Calculated properties

hexagonal Ti4GeB2N2 (#187) | r2SCAN meta-GGA | modulus of rigidity: 148 GPa | modulus of elasticity in tension: 362 GPa
HfGeTe (P4/nmm) | r2SCAN+D4 | modulus of rigidity: 64 GPa | modulus of elasticity in tension: 157 GPa
cubic Hf2Mn3Co (#212) | r2SCAN meta-GGA | modulus of rigidity: 86 GPa | modulus of elasticity in tension: 209 GPa
hexagonal NaTaO2 (#187) | r2SCAN meta-GGA | modulus of rigidity: 110 GPa | modulus of elasticity in tension: 271 GPa
tetragonal V3SiB6O12NI (#120) | r2SCAN+U | modulus of rigidity: 91 GPa | modulus of elasticity in tension: 230 GPa
triclinic gadolinium metaborate (#2) | r2SCAN meta-GGA | modulus of rigidity: 34 GPa | modulus of elasticity in tension: 85 GPa
rhombohedral Pb6CdTe7 (#148) | r2SCAN+rVV10 | modulus of rigidity: 23 GPa | modulus of elasticity in tension: 59 GPa
t-zirconium oxide | r2SCAN meta-GGA | modulus of rigidity: 71 GPa | modulus of elasticity in tension: 188 GPa [experimental value: Young's modulus 200 GPa (tetragonal (Y-TZP), ceramic, yttria-stabilised); ZrO2 (monoclinic, P21/c): shear modulus 97 GPa (polycrystal, extrapolated to zero porosity)]
orthorhombic CsInO2 (#61) | r2SCAN+rVV10 | modulus of rigidity: 18 GPa | modulus of elasticity in tension: 49 GPa
cubic LiNi3O4 (#221) | r2SCAN meta-GGA | modulus of rigidity: 107 GPa | modulus of elasticity in tension: 274 GPa
half-Heusler HfPdSn | r2SCAN meta-GGA | modulus of rigidity: 65 GPa | modulus of elasticity in tension: 167 GPa
orthorhombic WMoB4 (#59) | r2SCAN meta-GGA | modulus of rigidity: 257 GPa | modulus of elasticity in tension: 605 GPa